DFT results

| formula | symmetry | system | functional | remark | result |
|---|---|---|---|---|---|
| Sn₂Si₅C(010) surface | Cm, No. 8 | t_film = 9.6 Å | LDA | - | work function φ 4.91 eV |
| V₂TiC₂(112̄0) surface | R3̄m, No. 166 | t_film = 10.3 Å | HSE06 | - | work function φ 3.31 eV |
| CoC4N6 | Pnnm | S substituting for N (next to 1 C), 1 in 24 | r2SCAN+rVV10 | doubtful: it includes the strain energy of another functional's geometry | substitution energy 1.49 eV |
| Au₃Ni(110) surface | P4/mmm, No. 123 | t_film = 10.2 Å | r2SCAN | - | work function φ 5.13 eV |